Simulation summary

We ran DFT (LDA) on AlGa2P2As in P-3m1 (remark: doubtful: it includes the strain energy of another functional's geometry) and found that its formation energy is -0.15 eV per atom. When In5P2AsNSb in Cm is calculated with PET-OMat-S (machine-learned potential), the longitudinal speed of sound in a polycrystal is 4.076 km/s, the transverse speed of sound in a polycrystal is 2.188 km/s and the elastic Debye temperature is 245.0 K.